DFT results

Q: What does PET-OMat-S (machine-learned potential) give for Pb$_{3}$Si$_{3}$C$_{4}$Ge$_{2}$ in Cm?
A: The Θ$_{D}$ (elastic) is 257.3 K.

Q: What does MACE-MPA-0 (machine-learned potential) give for Ba$_{2}$SrTiAl$_{2}$O$_{9}$ in P$\bar{3}$m1?
A: The Θ$_{D}$ (elastic) is 547.2 K.